First-principles data

compound, symmetry, case, theory, computed bandgap [eV]
chromium hexafluoride, R-3, at 6 GPa, r2SCAN+rVV10, 1.78
YNaGe2S4, P2/m, -, HSE06, 1.79